Calculated properties

With r²SCAN, we obtain for Mn12YC6 in R-3m, No. 166 a mean Bader basin volume (Y) of 14.8 Å³, a mean Bader basin volume (Mn) of 9.9 Å³ and a mean Bader basin volume (C) of 10.1 Å³. With r²SCAN, we obtain for PtRb2H4 in P42/mnm, No. 136 a mean Bader basin volume (Rb) of 29.6 Å³, a mean Bader basin volume (Pt) of 31.0 Å³ and a mean Bader basin volume (H) of 11.1 Å³. Calculations on InZnAuPd in F-43m, No. 216 with r²SCAN yield a mean Bader basin volume (Pd) of 18.1 Å³, a mean Bader basin volume (Au) of 20.8 Å³, a mean Bader basin volume (Zn) of 12.4 Å³ and a mean Bader basin volume (In) of 15.3 Å³. With r²SCAN, we obtain for InMgSc in P-62m, No. 189 a mean Bader basin volume (Sc) of 14.6 Å³, a mean Bader basin volume (Mg) of 7.6 Å³ and a mean Bader basin volume (In) of 46.2 Å³. With r²SCAN, we obtain for Ni3Te2Se4 in C2/m, No. 12 a mean Bader basin volume (Ni) of 11.8 Å³, a mean Bader basin volume (Te) of 25.7 Å³ and a mean Bader basin volume (Se) of 22.4 Å³. Calculations on Zn15Ni2Sr2 in R-3m, No. 166 with r²SCAN yield a mean Bader basin volume (Sr) of 18.1 Å³, a mean Bader basin volume (Ni) of 14.7 Å³ and a mean Bader basin volume (Zn) of 15.9 Å³. Calculations on WHfCa2O6 in P21/c, No. 14 with r2SCAN+U yield a mean Bader basin volume (Ca) of 11.6 Å³, a mean Bader basin volume (Hf) of 9.8 Å³, a mean Bader basin volume (W) of 11.0 Å³ and a mean Bader basin volume (O) of 13.3 Å³. Calculations on Zr5Ir6Zn in Immm with r²SCAN yield a mean Bader basin volume (Zr) of 12.3 Å³, a mean Bader basin volume (Ir) of 21.9 Å³ and a mean Bader basin volume (Zn) of 11.8 Å³.